Computed values

RPBE gives diffusion of the Al self-interstitial along the Σ5 (210)[001] symmetric tilt grain boundary in L12 Al3Sc (remark: not checked against measurements) a segregation energy referenced to the identical defect in bulk Al3Sc (negative values favor segregation) of -2.45 eV. RPBE predicts that diffusion of the Sc vacancy along the metastable form of the coincidence interface of Al3Sc(111) with N-terminated wurtzite AlN(000-1) (commensurate 4:13 interface supercell, rotated 13.9°, AlN strained 3.2%/3.2%) (remark: the same calculation in r2SCAN missed its lab check; an idealized interface; the clean interface may be only metastable) has a segregation energy referenced to the identical defect in bulk Al3Sc (negative values favor segregation) of -1.06 eV.